Relaxed structures from a DFT study of the reaction O-H* + InMe3 → O-InMe2* + CH4 (first ligand exchange) on β-Si3N4(0001) with 6.0 OH and 6.0 NH per nm²

They can include metastable forms, forms that only their symmetry keeps from distorting, and reference structures, such as a clean host or a free molecule. Many lattices were held, and may come from another functional. Learned potentials proposed many of the starting structures, and made any amorphous part.

A slab (36 H, 60 N, 9 O and 45 Si atoms), relaxed in r2SCAN+rVV10 with the first 60 atoms held:
150
Lattice="13.1581 0 0 -6.5791 11.3953 0 0 0 25" pbc="T T F"
H 10.907 0.976 6
H 6.859 1.361 6
H 1.971 1.461 6
H 4.328 4.775 6
H 0.28 5.159 6
H 8.55 5.26 6
H -2.251 8.573 6
H 6.859 8.958 6
H 1.971 9.058 6
H 4.546 1.866 6.36
H -0.657 2.727 6.36
H 9.268 3.005 6.359
H -2.033 5.664 6.36
H 5.922 6.525 6.36
H 2.69 6.803 6.359
H 4.546 9.463 6.36
H -0.657 10.323 6.36
H -3.89 10.602 6.359
N 8.772 0 7.197
Si 10.487 0.212 7.197
Si 7.731 1.378 7.197
Si 1.52 2.207 7.197
N -0.203 2.392 7.197
N 4.609 2.426 7.197
N 8.752 2.779 7.197
N 2.193 3.798 7.197
Si 3.908 4.011 7.197
Si 1.152 5.177 7.197
Si 8.099 6.006 7.197
N -1.97 6.225 7.197
N 6.376 6.19 7.197
N 2.173 6.577 7.197
N -4.386 7.597 7.197
Si -2.672 7.809 7.197
Si 7.731 8.975 7.197
Si 1.52 9.804 7.197
N -0.203 9.989 7.197
N 4.609 10.023 7.197
N -4.406 10.375 7.197
N 4.386 0 8.649
N 10.985 1.02 8.649
N 1.97 1.372 8.649
N 6.782 1.406 8.649
Si 5.059 1.591 8.649
Si -1.152 2.42 8.649
Si 9.251 3.586 8.649
N -2.193 3.798 8.649
N 4.406 4.818 8.649
N 0.203 5.205 8.649
N 8.549 5.171 8.649
Si -1.52 5.39 8.649
Si 5.427 6.218 8.649
Si 2.672 7.384 8.649
N 4.386 7.597 8.649
N -2.173 8.617 8.649
N 1.97 8.969 8.649
N 6.782 9.003 8.649
Si 5.059 9.188 8.649
Si -1.152 10.017 8.649
Si -3.908 11.183 8.649
Si 10.488 0.201 10.099
Si 7.738 1.389 10.095
Si 1.51 2.21 10.097
N -0.219 2.39 10.1
N 4.617 2.41 10.099
N 8.762 2.789 10.096
N 2.193 3.801 10.115
Si 3.913 3.998 10.098
Si 1.159 5.189 10.101
Si 8.083 6.009 10.097
N -1.966 6.204 10.101
N 6.358 6.198 10.099
N 2.187 6.589 10.098
N -4.386 7.597 10.121
Si -2.664 7.792 10.098
Si 7.741 8.989 10.098
Si 1.502 9.803 10.097
N -0.222 9.992 10.1
N 4.614 10.009 10.101
N -4.393 10.389 10.099
N 2.19 11.392 10.121
N 1.977 1.388 11.539
N 6.797 1.423 11.546
N 4.421 4.793 11.547
N 8.519 5.173 11.547
N -2.163 8.587 11.55
N 1.94 8.967 11.548
N 6.799 9.027 11.549
N 10.975 1.003 11.556
Si 5.075 1.587 11.562
Si -1.156 2.401 11.568
Si 9.244 3.605 11.555
N 0.219 5.224 11.551
Si -1.5 5.377 11.566
Si 5.415 6.205 11.562
Si 2.664 7.395 11.564
Si 5.08 9.185 11.562
Si -1.168 9.998 11.562
Si -3.912 11.205 11.561
N 10.962 3.791 11.657
N 4.386 7.599 11.663
N -2.19 11.392 11.661
N -0.143 2.375 12.931
Si 10.463 0.219 13.004
Si 7.726 1.355 13.008
Si 1.542 2.215 13.011
N 4.58 2.445 12.973
N 8.751 2.732 12.96
Si 3.895 4.02 13.016
Si 1.145 5.143 13.025
Si 8.115 6.016 13.014
N -2.017 6.237 12.967
N 6.412 6.221 12.967
N 2.18 6.522 12.965
Si -2.689 7.813 13.016
Si 7.733 8.959 13.015
Si 1.528 9.803 13.012
N -0.173 10.011 12.971
N 4.564 10.041 12.974
N -4.399 10.33 12.963
N 2.202 3.796 13.139
N 8.77 7.596 13.146
N 2.185 11.385 13.146
H 4.097 1.826 13.627
H 9.533 2.652 13.611
H -2.466 5.614 13.64
H 2.954 6.422 13.625
H 6.11 6.94 13.627
H 4.078 9.411 13.616
H -3.633 10.25 13.633
H -0.475 10.728 13.631
H -0.603 2.636 13.796
H 6.02 1.955 14.238
H 8.431 4.228 14.222
H 5.273 5.206 14.234
H 1.885 8.022 14.233
H -1.312 8.99 14.241
H 6.014 9.565 14.211
H 1.845 0.456 14.279
O 10.936 1.124 14.301
O 6.757 1.323 14.322
O 2.077 1.398 14.321
O 4.357 4.89 14.318
O 0.192 5.145 14.344
O 8.629 5.175 14.316
H -0.538 5.78 14.267
O -2.23 8.68 14.321
O 6.743 8.927 14.313
O 2.061 8.976 14.317
H 10.485 0.888 15.119

A slab (2 C, 41 H, 1 In, 60 N, 9 O and 45 Si atoms), relaxed in r2SCAN+rVV10 with the first 60 atoms held:
158
Lattice="13.1581 0 0 -6.5791 11.3953 0 0 0 25" pbc="T T F"
H 10.907 0.976 6
H 6.859 1.361 6
H 1.971 1.461 6
H 4.328 4.775 6
H 0.28 5.159 6
H 8.55 5.26 6
H -2.251 8.573 6
H 6.859 8.958 6
H 1.971 9.058 6
H 4.546 1.866 6.36
H -0.657 2.727 6.36
H 9.269 3.005 6.359
H -2.033 5.664 6.36
H 5.922 6.525 6.36
H 2.689 6.803 6.359
H 4.546 9.463 6.36
H -0.657 10.323 6.36
H -3.89 10.602 6.359
N 8.772 0 7.197
Si 10.487 0.212 7.197
Si 7.731 1.379 7.197
Si 1.52 2.207 7.197
N -0.203 2.392 7.197
N 4.609 2.426 7.197
N 8.752 2.779 7.197
N 2.193 3.798 7.197
Si 3.908 4.011 7.197
Si 1.152 5.177 7.197
Si 8.099 6.006 7.197
N -1.97 6.225 7.197
N 6.376 6.191 7.197
N 2.173 6.577 7.197
N -4.386 7.597 7.197
Si -2.672 7.809 7.197
Si 7.731 8.975 7.197
Si 1.52 9.804 7.197
N -0.203 9.989 7.197
N 4.609 10.023 7.197
N -4.406 10.375 7.197
N 4.386 0 8.649
N 10.985 1.02 8.649
N 1.97 1.372 8.649
N 6.783 1.406 8.649
Si 5.059 1.591 8.649
Si -1.152 2.42 8.649
Si 9.251 3.586 8.649
N -2.193 3.799 8.649
N 4.406 4.818 8.649
N 0.203 5.205 8.649
N 8.549 5.171 8.649
Si -1.52 5.389 8.649
Si 5.427 6.218 8.649
Si 2.672 7.384 8.649
N 4.386 7.597 8.649
N -2.173 8.617 8.649
N 1.97 8.969 8.649
N 6.782 9.003 8.649
Si 5.059 9.188 8.649
Si -1.152 10.017 8.649
Si -3.908 11.183 8.649
N 8.772 0 10.119
Si 10.493 0.197 10.094
Si 7.739 1.391 10.097
Si 1.507 2.208 10.106
N -0.22 2.396 10.1
N 4.616 2.411 10.097
N 8.764 2.791 10.098
N 2.194 3.799 10.112
Si 3.912 3.997 10.096
Si 1.161 5.186 10.095
Si 8.083 6.007 10.1
N -1.973 6.202 10.095
N 6.357 6.198 10.101
N 2.186 6.589 10.099
N -4.387 7.597 10.128
Si -2.665 7.793 10.097
Si 7.741 8.991 10.1
Si 1.504 9.806 10.096
N -0.22 9.992 10.098
N 4.615 10.003 10.102
N -4.395 10.39 10.096
N 11 0.986 11.544
N 6.799 1.432 11.547
N 4.418 4.791 11.548
N 0.214 5.225 11.54
N -2.153 8.58 11.547
N 1.942 8.973 11.548
N 4.392 0.003 11.643
N 1.942 1.38 11.557
Si 5.077 1.59 11.561
Si -1.157 2.399 11.567
Si 9.243 3.601 11.563
N 8.516 5.172 11.553
Si -1.505 5.375 11.554
Si 5.41 6.202 11.563
Si 2.66 7.401 11.563
N 6.8 9.024 11.561
Si 5.078 9.182 11.565
Si -1.169 10.001 11.558
Si -3.91 11.215 11.556
N 10.964 3.788 11.657
N 4.383 7.597 11.667
N -4.346 10.297 12.925
Si 10.462 0.223 13.006
Si 7.726 1.358 13.014
N -0.171 2.408 12.983
N 4.56 2.435 12.973
N 8.756 2.73 12.97
Si 3.876 4.012 13.01
Si 1.148 5.148 13.005
Si 8.114 6.011 13.023
N -2.025 6.224 12.956
N 6.412 6.226 12.969
N 2.167 6.534 12.969
Si -2.683 7.807 13.013
Si 7.762 8.969 13.009
Si 1.528 9.812 13.013
N -0.173 10.017 12.969
N 4.574 10.037 12.987
Si 1.544 2.183 13.066
N 2.184 3.797 13.111
N 2.188 11.39 13.137
N 8.772 7.59 13.174
H 4.041 1.817 13.606
H 9.534 2.624 13.624
H -0.463 3.149 13.623
H -2.487 5.602 13.621
H 2.941 6.428 13.626
H 4.062 9.417 13.62
H -3.618 10.316 13.634
H -0.473 10.741 13.625
H 6.083 6.909 13.651
H 5.999 9.622 14.123
H 11.817 1.452 14.189
H 5.984 1.929 14.202
H 8.446 4.216 14.23
H -0.564 5.751 14.232
H 1.874 8.028 14.23
H -1.268 8.976 14.195
O 10.902 1.125 14.289
O 6.735 1.315 14.31
O 2.085 1.385 14.331
O 4.333 4.886 14.315
O 0.163 5.109 14.309
H 5.262 5.165 14.259
O 8.624 5.168 14.325
O -2.173 8.636 14.315
O 2.061 8.98 14.313
O 6.812 9.115 14.35
In -5.104 11.383 15.755
H -2.432 10.928 15.905
H 5.346 11.22 16.242
H -3.268 9.435 16.373
H -0.677 1.483 16.517
C -3.28 10.519 16.459
C 12.735 0.43 16.644
H -3.177 10.797 17.511
H 12.839 0.217 17.71

A slab (2 C, 41 H, 1 In, 60 N, 9 O and 45 Si atoms), relaxed in r2SCAN+rVV10 with the first 60 atoms held:
158
Lattice="13.1581 0 0 -6.5791 11.3953 0 0 0 25" pbc="T T F"
H 10.907 0.976 6
H 6.859 1.361 6
H 1.971 1.461 6
H 4.328 4.775 6
H 0.28 5.159 6
H 8.55 5.26 6
H -2.251 8.573 6
H 6.859 8.958 6
H 1.971 9.058 6
H 4.546 1.866 6.36
H -0.657 2.727 6.36
H 9.269 3.005 6.359
H -2.033 5.664 6.36
H 5.922 6.525 6.36
H 2.689 6.803 6.359
H 4.546 9.463 6.36
H -0.657 10.323 6.36
H -3.89 10.602 6.359
N 8.772 0 7.197
Si 10.487 0.212 7.197
Si 7.731 1.379 7.197
Si 1.52 2.207 7.197
N -0.203 2.392 7.197
N 4.609 2.426 7.197
N 8.752 2.779 7.197
N 2.193 3.798 7.197
Si 3.908 4.011 7.197
Si 1.152 5.177 7.197
Si 8.099 6.006 7.197
N -1.97 6.225 7.197
N 6.376 6.191 7.197
N 2.173 6.577 7.197
N -4.386 7.597 7.197
Si -2.672 7.809 7.197
Si 7.731 8.975 7.197
Si 1.52 9.804 7.197
N -0.203 9.989 7.197
N 4.609 10.023 7.197
N -4.406 10.375 7.197
N 4.386 0 8.649
N 10.985 1.02 8.649
N 1.97 1.372 8.649
N 6.783 1.406 8.649
Si 5.059 1.591 8.649
Si -1.152 2.42 8.649
Si 9.251 3.586 8.649
N -2.193 3.799 8.649
N 4.406 4.818 8.649
N 0.203 5.205 8.649
N 8.549 5.171 8.649
Si -1.52 5.389 8.649
Si 5.427 6.218 8.649
Si 2.672 7.384 8.649
N 4.386 7.597 8.649
N -2.173 8.617 8.649
N 1.97 8.969 8.649
N 6.782 9.003 8.649
Si 5.059 9.188 8.649
Si -1.152 10.017 8.649
Si -3.908 11.183 8.649
N 8.772 0 10.122
Si 10.494 0.197 10.097
Si 7.74 1.391 10.097
Si 1.509 2.212 10.101
N -0.218 2.398 10.099
N 4.617 2.414 10.095
N 8.768 2.789 10.099
N 2.194 3.804 10.124
Si 3.914 3.998 10.095
Si 1.16 5.191 10.097
Si 8.085 6.006 10.098
N -1.965 6.207 10.098
N 6.358 6.189 10.099
N 2.183 6.593 10.099
N -4.383 7.593 10.116
Si -2.664 7.797 10.102
Si 7.739 8.981 10.096
Si 1.5 9.807 10.097
N -0.224 9.995 10.101
N 4.614 10.005 10.099
N -4.397 10.385 10.099
N 10.999 0.993 11.549
N 1.963 1.394 11.549
N 6.8 1.434 11.549
N 4.414 4.795 11.548
N 0.217 5.228 11.548
N 8.518 5.168 11.549
N 6.792 8.975 11.537
N 4.382 0.007 11.646
Si 5.077 1.586 11.555
Si -1.158 2.403 11.564
Si 9.247 3.602 11.562
Si -1.507 5.388 11.562
Si 5.415 6.207 11.561
Si 2.662 7.408 11.559
N -2.166 8.593 11.554
N 1.938 8.975 11.55
Si 5.082 9.177 11.557
Si -1.175 10.008 11.564
Si -3.924 11.202 11.565
N -2.189 3.795 11.663
N 4.38 7.594 11.66
N -4.456 10.338 12.926
Si 10.474 0.216 13.014
Si 7.732 1.36 13.015
Si 1.549 2.18 13.04
N -0.161 2.416 12.975
N 4.565 2.442 12.965
N 8.764 2.731 12.97
Si 3.887 4.019 13.005
Si 1.151 5.164 13.008
Si 8.113 6.013 13.016
N -2.022 6.243 12.965
N 6.403 6.207 12.977
N 2.18 6.535 12.966
Si -2.696 7.834 13.031
Si 7.73 8.959 13.011
Si 1.53 9.819 13.016
N -0.171 10.029 12.966
N 4.566 10.034 12.961
N 8.765 7.592 13.143
N 8.775 0.002 13.152
N 2.187 3.804 13.174
H 4.053 1.808 13.586
H 9.542 2.628 13.624
H -0.46 3.153 13.616
H -2.5 5.622 13.62
H 2.958 6.439 13.62
H 6.116 6.948 13.621
H 4.105 9.41 13.626
H -0.487 10.731 13.636
H -4.198 10.788 13.8
H 11.869 1.417 14.166
H 5.992 1.95 14.194
H 8.458 4.219 14.218
H 5.262 5.22 14.209
H -0.585 5.768 14.189
H 1.862 8.028 14.221
H 6.034 9.573 14.241
O 10.961 1.085 14.31
O 6.741 1.336 14.314
O 2.102 1.368 14.311
O 4.352 4.881 14.32
O 0.162 5.15 14.313
O 8.633 5.172 14.317
O 6.749 8.92 14.319
H -1.292 8.973 14.252
O 2.047 8.979 14.318
O -2.198 8.639 14.353
In 2.237 2.354 16.162
H 4.824 3.083 16.203
H 4.716 1.306 16.285
H -0.427 2.041 16.421
H -0.027 3.777 16.38
C 4.305 2.242 16.667
C 0.253 2.808 16.797
H 4.451 2.286 17.746
H 0.19 2.846 17.885

A slab (2 C, 41 H, 1 In, 60 N, 9 O and 45 Si atoms), relaxed in r2SCAN+rVV10 with the first 60 atoms held:
158
Lattice="13.1581 0 0 -6.5791 11.3953 0 0 0 25" pbc="T T F"
H 10.907 0.976 6
H 6.859 1.361 6
H 1.971 1.461 6
H 4.328 4.775 6
H 0.28 5.159 6
H 8.55 5.26 6
H -2.251 8.573 6
H 6.859 8.958 6
H 1.971 9.058 6
H 4.546 1.866 6.36
H -0.657 2.727 6.36
H 9.269 3.005 6.359
H -2.033 5.664 6.36
H 5.922 6.525 6.36
H 2.689 6.803 6.359
H 4.546 9.463 6.36
H -0.657 10.323 6.36
H -3.89 10.602 6.359
N 8.772 0 7.197
Si 10.487 0.212 7.197
Si 7.731 1.379 7.197
Si 1.52 2.207 7.197
N -0.203 2.392 7.197
N 4.609 2.426 7.197
N 8.752 2.779 7.197
N 2.193 3.798 7.197
Si 3.908 4.011 7.197
Si 1.152 5.177 7.197
Si 8.099 6.006 7.197
N -1.97 6.225 7.197
N 6.376 6.191 7.197
N 2.173 6.577 7.197
N -4.386 7.597 7.197
Si -2.672 7.809 7.197
Si 7.731 8.975 7.197
Si 1.52 9.804 7.197
N -0.203 9.989 7.197
N 4.609 10.023 7.197
N -4.406 10.375 7.197
N 4.386 0 8.649
N 10.985 1.02 8.649
N 1.97 1.372 8.649
N 6.783 1.406 8.649
Si 5.059 1.591 8.649
Si -1.152 2.42 8.649
Si 9.251 3.586 8.649
N -2.193 3.799 8.649
N 4.406 4.818 8.649
N 0.203 5.205 8.649
N 8.549 5.171 8.649
Si -1.52 5.389 8.649
Si 5.427 6.218 8.649
Si 2.672 7.384 8.649
N 4.386 7.597 8.649
N -2.173 8.617 8.649
N 1.97 8.969 8.649
N 6.782 9.003 8.649
Si 5.059 9.188 8.649
Si -1.152 10.017 8.649
Si -3.908 11.183 8.649
N 8.774 0.004 10.116
Si 10.493 0.2 10.098
Si 7.738 1.39 10.101
Si 1.504 2.21 10.097
N -0.221 2.4 10.099
N 4.615 2.406 10.101
N 8.765 2.791 10.098
N 2.193 3.798 10.122
Si 3.915 3.992 10.097
Si 1.161 5.19 10.098
Si 8.083 6.005 10.096
N -1.967 6.21 10.099
N 6.358 6.191 10.099
N 2.187 6.59 10.098
N 8.767 7.595 10.126
Si -2.67 7.798 10.102
Si 7.739 8.987 10.095
Si 1.511 9.808 10.097
N -0.217 9.991 10.1
N 4.62 10.008 10.099
N -4.4 10.388 10.095
N 11.002 0.994 11.549
N 1.937 1.374 11.549
N 4.416 4.788 11.55
N 0.219 5.23 11.548
N 8.522 5.171 11.548
N -2.189 8.601 11.55
N 1.989 8.991 11.538
N 6.798 9.022 11.547
N 6.799 1.423 11.554
Si 5.08 1.576 11.565
Si -1.165 2.409 11.562
Si 9.245 3.597 11.562
Si -1.502 5.393 11.564
Si 5.412 6.198 11.559
Si 2.669 7.409 11.557
Si 5.075 9.183 11.561
Si -1.16 9.993 11.566
Si -3.912 11.201 11.555
N -2.197 11.389 11.647
N -2.193 3.803 11.663
N 4.391 7.593 11.659
N -0.147 9.962 12.927
Si 10.473 0.22 13.016
Si 7.721 1.343 13.031
Si 1.535 2.218 13.014
N -0.168 2.427 12.97
N 4.56 2.437 12.965
N 8.762 2.722 12.964
Si 3.89 4.013 13.015
Si 1.155 5.164 13.013
Si 8.111 6.01 13.008
N 6.409 6.216 12.966
N -2.012 6.251 12.975
N 2.184 6.534 12.961
Si -2.662 7.85 13.042
Si 7.733 8.954 13.003
Si 1.533 9.811 13.012
N 4.579 10.037 12.977
N -4.399 10.329 12.965
N 2.201 11.39 13.143
N 2.19 3.8 13.151
N 8.77 7.59 13.18
H 4.111 1.811 13.636
H 9.539 2.619 13.619
H -0.469 3.152 13.624
H -2.497 5.624 13.619
H 2.954 6.448 13.626
H 6.104 6.938 13.619
H 4.08 9.417 13.619
H -3.593 10.205 13.585
H -0.665 9.961 13.803
H 1.894 0.419 14.196
H 11.855 1.415 14.216
H 8.456 4.203 14.188
H 5.274 5.196 14.221
H -0.577 5.778 14.168
H 1.846 8.037 14.247
H 6.002 9.542 14.206
O 10.943 1.09 14.317
O 2.053 1.374 14.313
H 6.035 1.992 14.255
O 4.358 4.882 14.318
O 0.159 5.151 14.31
O 8.616 5.159 14.311
O -2.239 8.732 14.316
O 6.752 8.924 14.317
O 2.058 8.983 14.321
O 6.775 1.372 14.353
In -3.233 8.373 16.137
H -5.112 10.3 16.186
H -3.499 11.056 16.264
H -1.793 6.095 16.352
H 9.634 5.732 16.528
C -4.123 10.245 16.643
C -2.726 6.416 16.818
H -4.227 10.346 17.724
H -2.611 6.407 17.903

A slab (2 C, 41 H, 1 In, 60 N, 9 O and 45 Si atoms), relaxed in r2SCAN+rVV10 with the first 60 atoms held:
158
Lattice="13.1581 0 0 -6.5791 11.3953 0 0 0 25" pbc="T T F"
H 10.907 0.976 6
H 6.859 1.361 6
H 1.971 1.461 6
H 4.328 4.775 6
H 0.28 5.159 6
H 8.55 5.26 6
H -2.251 8.573 6
H 6.859 8.958 6
H 1.971 9.058 6
H 4.546 1.866 6.36
H -0.657 2.727 6.36
H 9.268 3.005 6.359
H -2.033 5.664 6.36
H 5.922 6.525 6.36
H 2.69 6.803 6.359
H 4.546 9.463 6.36
H -0.657 10.323 6.36
H -3.89 10.602 6.359
N 8.772 0 7.197
Si 10.487 0.212 7.197
Si 7.731 1.378 7.197
Si 1.52 2.207 7.197
N -0.203 2.392 7.197
N 4.609 2.426 7.197
N 8.752 2.779 7.197
N 2.193 3.798 7.197
Si 3.908 4.011 7.197
Si 1.152 5.177 7.197
Si 8.099 6.006 7.197
N -1.97 6.225 7.197
N 6.376 6.19 7.197
N 2.173 6.577 7.197
N -4.386 7.597 7.197
Si -2.672 7.809 7.197
Si 7.731 8.975 7.197
Si 1.52 9.804 7.197
N -0.203 9.989 7.197
N 4.609 10.023 7.197
N -4.406 10.375 7.197
N 4.386 0 8.649
N 10.985 1.02 8.649
N 1.97 1.372 8.649
N 6.782 1.406 8.649
Si 5.059 1.591 8.649
Si -1.152 2.42 8.649
Si 9.251 3.586 8.649
N -2.193 3.798 8.649
N 4.406 4.818 8.649
N 0.203 5.205 8.649
N 8.549 5.171 8.649
Si -1.52 5.39 8.649
Si 5.427 6.218 8.649
Si 2.672 7.384 8.649
N 4.386 7.597 8.649
N -2.173 8.617 8.649
N 1.97 8.969 8.649
N 6.782 9.003 8.649
Si 5.059 9.188 8.649
Si -1.152 10.017 8.649
Si -3.908 11.183 8.649
N 8.772 0 10.124
Si 10.493 0.198 10.098
Si 7.74 1.391 10.098
Si 1.509 2.212 10.101
N -0.218 2.397 10.099
N 4.617 2.414 10.096
N 8.769 2.789 10.099
N 2.194 3.804 10.125
Si 3.913 3.998 10.095
Si 1.159 5.192 10.097
Si 8.085 6.006 10.099
N -1.965 6.208 10.099
N 6.358 6.189 10.099
N 2.183 6.592 10.099
N -4.383 7.593 10.117
Si -2.665 7.798 10.102
Si 7.738 8.981 10.097
Si 1.5 9.807 10.098
N -0.224 9.995 10.101
N 4.614 10.005 10.099
N -4.398 10.385 10.099
N 10.999 0.992 11.549
N 1.963 1.393 11.547
N 6.8 1.434 11.55
N 4.414 4.795 11.548
N 0.217 5.227 11.549
N 8.519 5.169 11.55
N 6.792 8.975 11.538
N 4.382 0.007 11.647
Si 5.077 1.586 11.555
Si -1.158 2.402 11.564
Si 9.247 3.602 11.562
Si -1.507 5.388 11.563
Si 5.415 6.206 11.561
Si 2.662 7.408 11.56
N -2.166 8.594 11.555
N 1.938 8.975 11.551
Si 5.082 9.177 11.558
Si -1.175 10.008 11.565
Si -3.923 11.202 11.565
N -2.189 3.795 11.664
N 4.38 7.594 11.661
N -4.455 10.338 12.925
Si 10.474 0.216 13.014
Si 7.732 1.36 13.016
Si 1.55 2.18 13.038
N -0.16 2.415 12.975
N 4.565 2.442 12.966
N 8.764 2.731 12.97
Si 3.888 4.019 13.005
Si 1.151 5.164 13.008
Si 8.114 6.014 13.016
N -2.022 6.244 12.965
N 6.404 6.209 12.976
N 2.18 6.535 12.967
Si -2.696 7.835 13.031
Si 7.73 8.96 13.011
Si 1.53 9.819 13.016
N -0.171 10.028 12.966
N 4.565 10.034 12.961
N 8.765 7.593 13.145
N 8.774 0.002 13.153
N 2.187 3.803 13.174
H 4.049 1.808 13.585
H 9.543 2.629 13.624
H -0.459 3.154 13.614
H -2.5 5.623 13.62
H 2.958 6.437 13.62
H 6.116 6.95 13.619
H 4.103 9.41 13.624
H -0.487 10.732 13.635
H -4.198 10.79 13.799
H 11.867 1.42 14.167
H 5.991 1.951 14.191
H 8.454 4.22 14.218
H 5.265 5.22 14.207
H -0.581 5.772 14.195
H 1.863 8.028 14.22
H 6.032 9.575 14.236
O 10.96 1.085 14.31
O 6.74 1.338 14.314
O 2.105 1.364 14.306
O 4.355 4.882 14.318
O 0.164 5.15 14.314
O 8.631 5.173 14.318
O 6.75 8.925 14.32
H -1.292 8.973 14.253
O 2.047 8.979 14.319
O -2.198 8.638 14.354
In 2.178 2.316 16.178
H -0.191 3.567 16.184
H 4.683 1.343 16.292
H 4.736 3.123 16.252
H -0.451 1.822 16.453
C 4.244 2.257 16.698
C 0.153 2.688 16.732
H 4.39 2.28 17.778
H 0.056 2.87 17.802

A slab (2 C, 41 H, 1 In, 60 N, 9 O and 45 Si atoms), relaxed in r2SCAN+rVV10 with the first 60 atoms held:
158
Lattice="13.1581 0 0 -6.5791 11.3953 0 0 0 25" pbc="T T F"
H 10.907 0.976 6
H 6.859 1.361 6
H 1.971 1.461 6
H 4.328 4.775 6
H 0.28 5.159 6
H 8.55 5.26 6
H -2.251 8.573 6
H 6.859 8.958 6
H 1.971 9.058 6
H 4.546 1.866 6.36
H -0.657 2.727 6.36
H 9.269 3.005 6.359
H -2.033 5.664 6.36
H 5.922 6.525 6.36
H 2.689 6.803 6.359
H 4.546 9.463 6.36
H -0.657 10.323 6.36
H -3.89 10.602 6.359
N 8.772 0 7.197
Si 10.487 0.212 7.197
Si 7.731 1.379 7.197
Si 1.52 2.207 7.197
N -0.203 2.392 7.197
N 4.609 2.426 7.197
N 8.752 2.779 7.197
N 2.193 3.798 7.197
Si 3.908 4.011 7.197
Si 1.152 5.177 7.197
Si 8.099 6.006 7.197
N -1.97 6.225 7.197
N 6.376 6.191 7.197
N 2.173 6.577 7.197
N -4.386 7.597 7.197
Si -2.672 7.809 7.197
Si 7.731 8.975 7.197
Si 1.52 9.804 7.197
N -0.203 9.989 7.197
N 4.609 10.023 7.197
N -4.406 10.375 7.197
N 4.386 0 8.649
N 10.985 1.02 8.649
N 1.97 1.372 8.649
N 6.783 1.406 8.649
Si 5.059 1.591 8.649
Si -1.152 2.42 8.649
Si 9.251 3.586 8.649
N -2.193 3.799 8.649
N 4.406 4.818 8.649
N 0.203 5.205 8.649
N 8.549 5.171 8.649
Si -1.52 5.389 8.649
Si 5.427 6.218 8.649
Si 2.672 7.384 8.649
N 4.386 7.597 8.649
N -2.173 8.617 8.649
N 1.97 8.969 8.649
N 6.782 9.003 8.649
Si 5.059 9.188 8.649
Si -1.152 10.017 8.649
Si -3.908 11.183 8.649
N 8.773 0 10.124
Si 10.494 0.198 10.098
Si 7.741 1.391 10.097
Si 1.51 2.212 10.101
N -0.218 2.397 10.1
N 4.616 2.414 10.094
N 8.77 2.789 10.099
N 2.194 3.804 10.118
Si 3.913 3.999 10.095
Si 1.16 5.191 10.096
Si 8.085 6.006 10.098
N -1.966 6.207 10.098
N 6.358 6.189 10.1
N 2.184 6.592 10.099
N -4.384 7.593 10.119
Si -2.665 7.797 10.101
Si 7.738 8.98 10.096
Si 1.501 9.807 10.098
N -0.223 9.995 10.101
N 4.613 10.004 10.099
N -4.398 10.385 10.098
N 1.961 1.393 11.549
N 6.801 1.434 11.548
N 0.217 5.229 11.546
N 8.519 5.168 11.549
N 6.79 8.974 11.537
N 4.381 0.006 11.644
N 11.001 0.992 11.551
Si 5.077 1.584 11.55
Si -1.156 2.403 11.566
Si 9.25 3.602 11.561
N 4.417 4.792 11.55
Si -1.506 5.389 11.562
Si 5.416 6.204 11.563
Si 2.662 7.407 11.561
N -2.166 8.593 11.554
N 1.938 8.975 11.552
Si 5.08 9.175 11.557
Si -1.176 10.007 11.564
Si -3.926 11.203 11.562
N -2.187 3.796 11.665
N 4.38 7.592 11.661
N -4.454 10.332 12.919
Si 10.474 0.216 13.015
Si 7.733 1.362 13.014
Si 1.551 2.188 13.042
N -0.161 2.413 12.983
N 4.565 2.434 12.965
N 8.769 2.73 12.968
Si 3.886 4.013 13.005
Si 1.153 5.16 13.005
Si 8.113 6.011 13.017
N -2.022 6.246 12.964
N 6.404 6.204 12.977
N 2.179 6.535 12.969
Si -2.698 7.836 13.03
Si 7.729 8.957 13.009
Si 1.528 9.819 13.017
N -0.172 10.031 12.966
N 4.564 10.032 12.962
N 2.189 3.803 13.146
N 8.764 7.591 13.147
N 8.774 0.002 13.158
H 4.035 1.796 13.566
H 9.548 2.626 13.62
H -0.453 3.161 13.616
H -2.498 5.624 13.62
H 2.957 6.437 13.624
H 6.111 6.936 13.627
H 4.097 9.407 13.621
H -0.488 10.736 13.633
H -4.192 10.785 13.79
H 5.97 1.949 14.136
H 11.871 1.425 14.152
H 8.459 4.215 14.212
H 5.264 5.181 14.243
H -0.582 5.762 14.191
H 1.861 8.026 14.217
H -1.292 8.975 14.247
H 6.022 9.571 14.22
O 10.967 1.084 14.31
O 2.119 1.356 14.293
O 6.731 1.356 14.305
O 4.351 4.851 14.335
O 0.162 5.14 14.308
O 8.633 5.168 14.317
O 6.748 8.931 14.319
O 2.043 8.977 14.319
O -2.2 8.645 14.352
H -2.439 11.261 16.14
In 2.367 1.848 16.304
H 5.032 1.376 16.416
H 0.743 3.978 16.435
H -0.221 2.496 16.561
C 4.165 0.788 16.726
C 0.684 2.998 16.912
H 4.263 0.547 17.784
H 0.64 3.11 17.995
